Calculations on TaRhNi4 in F-43m with optB88-vdW yield a D(E) averaged from about 0.2 eV below to about 0.2 eV above EF of 1.105 states/eV per atom.